Calculated properties

DFT-PBEsol predicts that ZrSeTe in I2₁2₁2₁ (uniaxial strain ε = +0.5% along [010]) has a calculated Eg (direct) of 1.284 eV.

M08-SO predicts that C20H10N4O2 in P-1 (at 1 GPa) has a calculated Eg (direct) of 4.107 eV.

r2SCANh gives HfSn₂S₅Se in Cm (1.5 GPa) a calculated Eg (direct) of 1.885 eV.

DD-RSH-CAM predicts that C₁₀H₁₀Cl₂HgN₆O₂ in P-1 (1 GPa) has a calculated Eg (direct) of 5.536 eV.